{"formula": "Pt7InGe2", "sg": "I4/mmm", "xc": "PBEsol with the coupling to phonons", "Sommerfeld coefficient [mJ/(mol K²)]": 11.68}
{"formula": "CaCu2O2(210) slab", "sg": "P41212", "xc": "DFT (r2SCAN)", "remark": "may be polar", "surface energy γ [J/m^2]": 1.04}
{"formula": "GdAsTe", "sg": "Pnma", "case": "temperature: 300", "xc": "hybrid DFT (HSE06)", "four-phonon scattering rate normalized to the total rate for heat-carrying phonons at 300 K (BTE at the HSE06 level) [%]": 5.0, "mean free path above which phonons carry half of the heat at 300 K (Boltzmann transport, HSE06) [nm]": 28.3}
{"formula": "Sc2O2S", "sg": "P63/mmc", "xc": "r²SCAN with independent particles and HSE06's gap, where absorption reaches 1 per μm", "remark": "by direct transitions alone, 0.63 eV above the indirect gap", "photon energy at α = 1 × 10⁴ cm⁻¹ [eV]": 3.81}